Simulation summary

| compound | case | method | remark | reaction energy relative to isolated adsorbed species, without coadsorbate interactions [eV] |
|---|---|---|---|---|
| reaction Ni(dmap)* → Ni(CH3N(CH3)CH2C(CH3)O)* + H* on Al-terminated NiAl(100) | dmap: 1-dimethylamino-2-propoxide | optB88-vdW//rev-vdW-DF2 | this method puts whole depositions too far uphill | 0.21 |